1. tetragonal NaFeAs (P4/nmm), uniaxial [001] strain of +2%: DFT-PBE (remark: doubtful) lattice constant a 3.913 Å, lattice constant c 7.031 Å, density 4.744 g/cm³, mean distance to the nearest neighbour 2.558 Å, shortest distance from Na to its first shell of neighbours 2.991 Å, longest distance from Na to its first shell of neighbours 3.318 Å; vs lab value: unstrained NaFeAs (anti-PbFCl structure, P4/nmm): a = 3.949, c = 7.04 Å (Na-deficient)